First-principles data

At the r²SCAN level, a CrB-type HfAl(061) slab shows a γ_surf of 2.01 J m-2.